| Formula | System | Theory | Remark | Result |
|---|---|---|---|---|
| monoclinic hafnium dioxide | Al_Hf–Nb_Hf, charge -1, spin 1/2, about C1 symmetry, nucleus: Hf with 7 O at 2.04 to 2.26 Å, 3.47 Å from the atom with the most spin | DD-PBE0 on HSE06 geometries | - | spin-up minus spin-down electron count in the atom's Voronoi cell 0.004 electrons |
| 4H-carborundum | Ga_Si–S_C, 4H polytype, charge 0, spin 1/2, on the hexagonal site of C and the hexagonal site of Si, about C1 symmetry, nucleus: Si with 3 C at 1.83 to 1.84 Å and 1 S at 2.19 Å, with the most spin | HSE06 | may not be the lowest state of this charge; the cell is far too small for this state; sensitive to the k-mesh | spin-up minus spin-down electron count in the atom's Voronoi cell 0.114 electrons; spin-up minus spin-down s occupation in the atom's PAW sphere 0.004 electrons; PAW-sphere p spin population of the atom 0.040 electrons; Nd↑ − Nd↓ in the atom's PAW sphere 0.008 electrons |